Calculated properties

According to HSE06, ordered Ga0.75Al0.25N (space group Pm) has an a-axis lattice thermal conductivity at 300 K (BTE, HSE06) of 128.62 W/(m K), a BTE-calculated LTC along the b axis at 300 K using HSE06 of 167.63 W/(m K), a lattice part of the thermal conductivity parallel to c at 300 K (Boltzmann transport theory, HSE06 hybrid DFT) of 134.56 W/(m K), a MFP below which phonons contribute 50% of κ_lat at 300 K (HSE06, BTE) of 617.0 nm, an average isotopically pure lattice thermal conductivity at 300 K (BTE, HSE06) of 154.71 W/(m K) and a four-phonon scattering fraction for heat-carrying phonons at 300 K (BTE, HSE06) of 2.7 %.
At the r²SCAN level, BaCa2MgSi2O8 (space group P-3) shows a lattice thermal conductivity along the most conductive direction at 300 K (BTE, r2SCAN) of 3.67 W/(m K).
According to r²SCAN, Ba4SI3 (space group P2/c) has a density of 4.97 g/cm^3, an energy above the convex hull of competing phases of 31 meV per atom, an atomisation energy per atom of 3.62 eV/atom and a D(EF) of 0.47 per eV per atom.
According to r²SCAN+rVV10, SrLaTe2 (space group P-3m1) has a calculated band gap of 0.0 eV.